Crystal; Symmetry; Case; Functional; Remark; Substitution energy E_sub [eV]
HfZr3O8; I-42m; Nb substituting for Zr (site 1 of 2), 1 in 12; PBEsol; -; 3.37
2H-aluminum phosphide; -; Sb at the P position (Sb_P), 1 in every 18 substituted; PBEsol; -; 1.39
cubic hafnium(IV) nitride; No. 220; Ge at the N position (Ge_N), 1 in every 16 substituted; SevenNet-l3i5 (machine-learned potential); -; 5.38
trigonal ordered GaSe0.75S0.25; No. 156; Ge at the Ga position (Ge_Ga) (site 1 of 4), 1 in every 16 substituted; PBE+D3(BJ); doubtful; 1.59
trigonal HfTe2 (hafnium ditelluride); No. 164; Ti at the Hf position (Ti_Hf), 1 in every 9 substituted; PBE+D3(BJ); -; 0.47
orthorhombic SrHfSb4; No. 39; W at the Hf position (W_Hf), 1 in every 4 substituted; PBEsol; doubtful: it includes the strain energy of another functional's geometry; 3.27
C14 HfAl2; -; Sc at the Hf position (Sc_Hf), 1 in every 12 substituted; r2SCAN; -; 0.06
SnReS3Se; P3m1; W substituting for Sn, 1 in 4; vdW-DF-cx; doubtful: it includes the strain energy of another functional's geometry; -1.18
MgO (magnesium oxide); -; Cu at the Mg position (Cu_Mg), 1 in every 16 substituted; SevenNet-0 (machine-learned potential); -; 4.60
trigonal AuCdSn2; No. 164; Pb at the Cd position (Pb_Cd), 1 in every 9 substituted; MACE-MPA-0 (machine-learned potential); -; 0.37
Sc3BIn; R-3m; C substituting for B, 1 in 7; PBE; -; -1.40
trigonal Cd3SSe2; No. 164; Sb at the S position (Sb_S), 1 in every 4 substituted; PBEsol; -; 1.91
cubic perovskite BaRuO3; Pm-3m; Pb substituting for Ba, 1 in 7; MACE-MPA-0 (machine-learned potential); -; 4.00
Al4P3As; R3m; Ge substituting for As, 1 in 4; PBE+D3(BJ); -; 1.80
cubic Ge3N4 (germanium nitride); No. 220; C at the N position (C_N), 1 in every 16 substituted; rVV10; doubtful: it includes the strain energy of another functional's geometry; 2.06
cubic Ba2ZrTiO6; No. 225; Rb at the Ba position (Rb_Ba), 1 in every 8 substituted; PBE; -; 4.28
orthorhombic ordered Hf0.5Zr0.5O2; No. 50; La at the Zr position (La_Zr), 1 in every 4 substituted; MACE-MPA-0 (machine-learned potential); -; 1.74
monoclinic Sc5InN6; No. 12; Si at the N position (Si_N) (next to 1 In and 5 Sc), 1 in every 12 substituted; PET-OMAD-S (machine-learned potential); -; 6.40
monoclinic ordered Ge0.9Si0.1; No. 8; Sb at the Ge position (Sb_Ge) (site 3 of 9), 1 in every 27 substituted; PET-OMAD-S (machine-learned potential); -; 0.71
ScGaAl2O6; R3; Ge substituting for Ga, 1 in 4; LDA; doubtful: it includes the strain energy of another functional's geometry; 2.50
monoclinic ordered Ge0.5Si2.5N4; No. 6; O at the N position (O_N) (site 6 of 8), 1 in every 16 substituted; LDA; doubtful: it includes the strain energy of another functional's geometry; 1.14
trigonal ordered Sc0.5Al0.5N; No. 164; Cd at the Al position (Cd_Al) (site 1 of 2), 1 in every 12 substituted; rev-vdW-DF2; doubtful: it includes the strain energy of another functional's geometry; 5.81
Sc2O2Se; I4/mmm; I substituting for Se, 1 in 5; r2SCAN; -; 1.34
trigonal ZrSnO4; No. 164; P at the O position (P_O) (next to 3 Sn), 1 in every 16 substituted; SevenNet-l3i5+D3(BJ) (machine-learned potential); -; 3.78